DFT results

Within PET-OMat-S (machine-learned potential), a neutral Ta<sub>Mo</sub> center (site 2 of 2) in Mo<sub>2</sub>WTaN<sub>4</sub> [C2] (24-atom supercell, referenced to the pure elements) is found to have a formation enthalpy of -1.74 eV.
A neutral V<sub>Bi</sub> center in BiBaLi [P4/nmm] (24-atom supercell, referenced to the pure elements) was studied in AM05 (remark: doubtful: it includes the strain energy of another functional's geometry), where its formation enthalpy equals 3.15 eV.
Within vdW-DF-cx, a neutral H<sub>i</sub> center in HgCd<sub>2</sub>S<sub>3</sub> [P6<sub>3</sub>mc] (36-atom supercell, referenced to the pure elements) (remark: doubtful: it includes the strain energy of another functional's geometry) is found to have a formation enthalpy of 1.34 eV.
Within DFT-HSE06, a neutral V<sub>Pb</sub> center (5-fold site) in TiZrPb<sub>2</sub>O<sub>6</sub> [Cm] (40-atom supercell, referenced to the pure elements) is found to have a formation enthalpy of 4.22 eV.
Within BEEF-vdW, a neutral Cu-on-In antisite in Pd9CuIn2 [P4/mmm] (24-atom cell, from the pure elements) (remark: doubtful: it includes the strain energy of another functional's geometry) is found to have a formation enthalpy of 1.16 eV.
Within rev-vdW-DF2, a neutral Li-on-Cd antisite in LiCdBO3 [P-6] (36-atom cell, from the pure elements) (remark: doubtful: it includes the strain energy of another functional's geometry) is found to have a formation enthalpy of -0.17 eV.
A neutral H<sub>i</sub> center in ZrHfN<sub>2</sub>O [I4mm] (25-atom supercell, referenced to the pure elements) was studied in DFT-r2SCAN, where its formation enthalpy equals 1.79 eV.
A neutral Sn<sub>Se</sub> center (7-fold site) in Sn<sub>2</sub>SrCs<sub>2</sub>Se<sub>4</sub> [C2/m] (27-atom supercell, referenced to the pure elements) was studied in DFT (LDA) (remark: doubtful: it includes the strain energy of another functional's geometry), where its formation enthalpy equals 3.27 eV.
Within DFT (LDA), a neutral Ge-on-Si antisite (next to 3 Ge and 1 Si) in SiGe [P21/m] (48-atom cell, Ge-rich) (remark: doubtful: it includes the strain energy of another functional's geometry) is found to have a formation enthalpy of -0.02 eV.
A neutral Sb vacancy (site 1 of 2) in K2Sb2SeTe3 [P1] (32-atom cell, from the pure elements) was studied in DFT-HSE06 (remark: doubtful: it includes the strain energy of another functional's geometry), where its formation enthalpy equals 1.95 eV.
Within DFT (LDA), a neutral Sn<sub>Si</sub> center (site 2 of 9) in SnGe<sub>6</sub>Si<sub>9</sub> [Pm] (32-atom supercell, referenced to the pure elements) (remark: doubtful: it includes the strain energy of another functional's geometry) is found to have a formation enthalpy of 0.32 eV.
Within PET-OMat-S (machine-learned potential), a neutral vacancy on the rubidium sublattice in Bi$_2$KMg$_2$Rb [P4mm] (24-atom cell, from the pure elements) is found to have a formation enthalpy of 1.33 eV.
Within PET-OMat-S (machine-learned potential), a neutral Sn<sub>i</sub> center in Sn<sub>2</sub>Sc<sub>6</sub>N [Fm-3m] (36-atom supercell, referenced to the pure elements) is found to have a formation enthalpy of 2.61 eV.
Within mBEEF, a neutral S<sub>Se</sub> center (site 3 of 7) in Pt<sub>3</sub>Sn<sub>2</sub>S<sub>3</sub>Se<sub>7</sub> [P3m1] (45-atom supercell, referenced to the pure elements) (remark: doubtful: it includes the strain energy of another functional's geometry) is found to have a formation enthalpy of -0.29 eV.
A neutral V<sub>In</sub> center (6-fold site) in In<sub>4</sub>SnMgSe<sub>8</sub> [R3m] (28-atom supercell, referenced to the pure elements) was studied in DFT-HSE06 (remark: doubtful: it includes the strain energy of another functional's geometry), where its formation enthalpy equals 1.65 eV.
Within vdW-DF2, a neutral V<sub>Cu</sub> center in SnCuRhTi [F-43m] (32-atom supercell, referenced to the pure elements) is found to have a formation enthalpy of -0.54 eV.